{"compound": "gas-phase dissociation MgCp2(NH3)⁺ → MgCp2 + NH3⁺", "method": "ωB97M-V//ωB97X-D3(BJ)", "remark": "not checked against measurements", "energy change on dissociation at 0 K [eV]": 3.34}
{"compound": "perovskite BaTiO3 with 1 Ga for Ti and 1 Ta for Ti in 8 formula units", "system": "lowest arrangement found, stress-free, space group Cm, pseudocubic axes a ≤ b ≤ c", "method": "r²SCAN+rVV10", "remark": "not checked against measurements", "lattice parameter along the a axis [Å]": 3.999, "b-axis lattice constant [Å]": 3.999, "unit-cell dimension c [Å]": 4.031, "volume per f.u. [Å³]": 64.46, "average M–X–M angle between connected octahedra [deg]": 174.6, "maximum deviation of the cell angles from 90° [deg]": 0.1}
{"compound": "cubic yttrium(III) oxide", "space_group": "Ia-3, no. 206", "system": "Co replacing Y (Co_{Y}), Y site with O coordination number 6 and average bond distance 2.28 Å, supercell moment 5 μB for charge +3, 6 μB for charge +2", "method": "HISS", "remark": "the same atoms are lower as another defect; may be a broken-symmetry spin state; the spin is unsure", "ΔQ (+3/+2) [amu^½ Å]": 2.90, "largest shift in atomic position between the relaxed +3 and +2 charge states [Å]": 0.18}
{"compound": "Al(111) (clean surface)", "system": "ordered monolayer of the alkyne C10H18 (R-C≡CH → RCC* + ½ H2, R = octyl), coverage 3.63 molecules nm⁻², 1 per surface cell", "method": "rev-vdW-DF2", "remark": "not checked against measurements", "work function Φ of the uncoated substrate [eV]": 4.25}
{"compound": "fragmentation of surface-bound AlH(CH3)2 into AlH(CH3) and CH3 adsorbates on Al-terminated Al3Ta(110) after preadsorption of 5.7 × 10¹⁴ I atoms/cm²", "system": "cell cross-section 1.4 nm^2", "method": "r²SCAN+rVV10//rev-vdW-DF2", "remark": "the same calculation in rev-vdW-DF2 missed its lab check on clean surfaces' barriers; the layer rearranges into a higher form than its reference, and a lower one may exist; only an estimate, as no saddle converged; it binds differently on the clean surface; further bonds break past the saddle; the top lies below the separated reactants or products", "transition-state destabilization relative to the clean surface, both energies referenced to the gas (positive = less stable) [eV]": 0.07}
{"compound": "Pd_Ti in TiSi2(131) (C54 phase, Si/Ti termination, site depth 4.6 Å)", "system": "shortest axis a, longest axis c", "method": "RPBE on rescaled rev-vdW-DF2 geometries", "remark": "the same calculation in rev-vdW-DF2 missed its lab check on pure metals", "formation energy of substitutional Pd on the Ti site (referenced to the elemental solids) [eV]": 1.12}
{"compound": "hydroxylated monoclinic HfO2(-111), with 2.3 terminal OH and 2.3 bridging OH per nm²", "system": "band of the O-H stretch of hydrogen-bonded OH bonded to three Hf (one mode per cell) at the reacting site after the step O-H* + O-MoO2Cl* → (O)2MoO2* + HCl (earlier: MoO2Cl2 binds at O-H and loses Cl as HCl), 1.3 nm² cell", "method": "r²SCAN+rVV10", "remark": "such values missed their lab check in r2SCAN+rVV10; other bonds also changed, which the equation doesn't show; the product may have lower forms; rough for a hydrogen-bonded group", "Morse-estimated fundamental ν01 [cm^-1]": 3417}
{"compound": "Mn substituting for Si at the coincidence interface of C54 TiSi2(001) with N-terminated wurtzite AlN(000-1)", "system": "one solute atom per 0.79 nm², matched at 4:9 surface cells, rotated by 0.1°, AlN strained by 2.5% and 1.9%, with a the shortest axis and c the longest", "method": "GGA-PBEsol", "remark": "not checked against measurements; an idealized interface, with no sites tried inside the AlN", "energy of the solute at its most stable segregation site minus that on a substitutional site in bulk TiSi2 [eV]": -1.66}
{"compound": "2H-molybdenum(IV) sulfide", "system": "N-N pair (N_{S}–N_{S}), 2H polytype, at the measured lattice, charge 0, D3h symmetry, local vibrational mode: the highest of 4, mainly a stretch of N-N", "method": "RPBE", "remark": "the structure may be metastable in r2SCAN", "harmonic frequency [cm^-1]": 731}
{"compound": "β-gallia", "space_group": "C2/m, no. 12", "system": "Li replacing Ga (Li_{Ga}), charge +1, spin 3/2, on the Ga site with 4 O at a mean 1.84 Å, about Cs symmetry, nucleus: Ga with 4 O at 1.82 to 1.89 Å, 3.54 Å from the atom with the most spin, mean of 2 alike", "method": "HSE", "remark": "the ground state is unsure; the isotropic part lacks core polarization", "A_iso(⁶⁹Ga) [MHz]": -25.9, "anisotropic part (A∥ − a_iso)/2 of the ⁶⁹Ga hyperfine interaction [MHz]": 0.41}
{"compound": "amorphous In-Ga-Zn-O (In:Ga:Zn = 1:4:1)", "system": "O atom (bonded to 3 Ga; 3.48 Å from the defect) at interstitial H (charge -1; as H on metal; nearest metals Ga at 1.6 Å, Zn at 1.8 Å, Ga at 2.8 Å, Ga at 2.9 Å and Ga at 3.0 Å)", "method": "HSE06 on r²SCAN geometries", "remark": "such values missed their lab check; a learned potential made the glass; usually not the lowest form at this charge", "C_Q(¹⁷O) [MHz]": 6.34}
{"compound": "C on O's site near the interface of amorphous Al2O3 on bixbyite In2O3(001)", "system": "0.4 Å into the amorphous Al2O3 from interface 1", "method": "TASK", "remark": "one site in one model; one charge is only metastable; includes a wider rearrangement of the stack; the same calculation in HSE06 missed its lab check", "EV-referenced ε(+1/0) of bixbyite In2O3 [eV]": 2.88}
{"compound": "elemental silver", "space_group": "Fm-3m, no. 225", "system": "free-standing (111) nanofilm (thickness 0.71 nm), 3 layers of atoms, upper face decorated with ordered chlorine adatoms at an areal density of 6.9 nm⁻²", "method": "RPBE on rescaled r²SCAN geometries", "remark": "this method missed its lab check on elements' work functions", "WF (avg. of top and bottom faces) [eV]": 5.16}
{"compound": "Mn at the Ir(111)/α-quartz SiO2(0001) coincidence interface with O-terminated SiO2", "system": "interfacial solute density of one atom per 0.83 nm², 13:4 surface cells in coincidence at 13.9°, SiO2 side strained by -0.4% and -0.4%", "method": "GGA-PBEsol", "remark": "not checked against measurements; an idealized interface, with no sites tried inside the SiO2; the partner has distorted", "E_seg,min (from a bulk Ir substitutional site, negative if bound) [eV]": -1.20}
{"compound": "Si2N2O", "space_group": "Cmc21", "system": "O on N's site, net spin 0 μB at charge -1 and 1 μB at charge -2, in a metastable form at charge -1", "method": "HISS", "remark": "one charge is never the lowest (negative U); such values missed their lab check", "Franck–Condon relaxation energy in charge state -1 after a vertical transition from charge state -2 [eV]": 1.99, "S (q = -1, from the q = -2 geometry)": 59, "effective vibrational energy ħΩ of the charge -1 state along the -1/-2 configuration coordinate [meV]": 31, "effective vibrational energy ħΩ of the charge -2 state along the -1/-2 configuration coordinate [meV]": 33, "spectral width of the emission at T = 0 K (h⁺ capture, initial q = -2) [eV]": 0.55}
{"compound": "cobalt metal", "space_group": "Fm-3m, no. 225", "system": "pair of carbon and hydrogen interstitials, 3.56 Å pair in a 108-site cell, first shells of 6 Co for C and 6 Co for H, 1 host atom common to both", "method": "RPBE on rescaled r²SCAN geometries", "remark": "not checked against measurements", "binding energy (positive for attraction) [eV]": 0.022}
{"compound": "aluminium antimonide", "system": "Sr replacing Al (Sr_{Al})", "method": "DD-RSH-CAM", "remark": "this method missed its lab check", "highest stable charge state [e]": 1, "lowest stable defect charge state [e]": -1}
{"compound": "reaction Ru(dmbd)(CO)3* → Ru(CH3C(CH)C(CH2)CH3)(CO)3* + H* on Ru(0001) precovered with 7.5 CO per nm²", "system": "1.59 nm² cell, dmbd: 2,3-dimethylbutadiene", "method": "RPBE//rev-vdW-DF2", "remark": "the barrier may be too high, as the path starts above the reactants' lowest state; only an estimate, as no saddle converged; it binds differently on the clean surface", "transition-state destabilization relative to the clean surface, both energies referenced to the gas (positive = less stable) [eV]": 2.67}
{"compound": "oxygen vacancy in amorphous mixed Ga–Zn oxide, metal ratio Ga:Zn = 5:1", "system": "174-atom supercell, sample 1", "method": "HISS + transition-state theory with r²SCAN prefactors", "remark": "a learned potential made the glass; not checked against measurements; corrected for the glass's own relaxation; a lower path may be missing", "log₁₀ Dq (cm² s⁻¹), q = +2, at 100 °C": -29.9, "log₁₀ Dq (cm² s⁻¹), q = +2, at 200 °C": -23.9, "log₁₀ Dq (cm² s⁻¹), q = +2, at 300 °C": -20.0, "log₁₀ Dq (cm² s⁻¹), q = +2, at 400 °C": -17.3}
{"compound": "single manganese adatom on the fluorine-terminated (111) surface of silicon (one fluorine atom per top-layer atom)", "method": "r²SCAN+rVV10", "remark": "functionals disagree on its spin; an idealized termination", "nearest-neighbour distance to F at the saddle point for the most facile hop [Å]": 2.17, "adatom z coordinate at the saddle point of the easiest hop, with the clean surface's topmost atom at z = 0 [Å]": 1.25, "absolute Hirshfeld spin moment of the adatom at the saddle point of the easiest hop [μB]": 5.73}
{"compound": "Al(CH3)2Cl* → Al(CH3)2* + Cl* on Al/Sc-terminated Al3Sc(111) with 3.0 (Cp) per nm² already adsorbed", "system": "cell cross-section 2.03 nm^2", "method": "rev-vdW-DF2", "remark": "this method missed its lab check on clean surfaces' barriers; the surface itself rearranges; the saddle has no imaginary mode on a rigid slab; may include a further rebuilding of the surface", "ETS − EIS, with the adsorbed reactant as initial state [eV]": 0.33}
{"compound": "amorphous In-Ga-Zn-O (In:Ga:Zn = 1:2:1)", "system": "Ga atom (bonded to 5 O; 3.89 Å from the defect) at interstitial H (charge +1; as a hydroxyl; nearest metals Ga at 2.5 Å, In at 2.7 Å, In at 3.0 Å, Zn at 3.0 Å and Ga at 3.1 Å)", "method": "HSE06 on r²SCAN geometries", "remark": "such values missed their lab check; a learned potential made the glass", "NQCC C_Q for Ga-71 [MHz]": 14.8}
{"compound": "reaction Sc(Me-amd)Cp2* → Sc(CH3NC(CH3)NCH2)Cp2* + H* on Sc/Si-terminated ScSi(010) (axes c < a < b)", "system": "Me-amd: N,N'-dimethylacetamidinate", "method": "harmonic transition-state theory on rev-vdW-DF2", "remark": "this method missed its lab check on barriers; further bonds break past the saddle", "log10 of the reactive uptake coefficient per gas-surface collision at T = 300 °C": 0.0}
{"compound": "HCOOH* → CHOH* + O* on Mo(321) precovered with 3.6 N(CH3)2/nm²", "system": "cell cross-section 1.11 nm^2", "method": "harmonic transition-state theory on RPBE//rev-vdW-DF2", "remark": "any barrier to entering the layer is left out", "log10 γ (reaction probability per gas-phase collision with the surface, no blocking by the layer, 300 °C)": -7.3}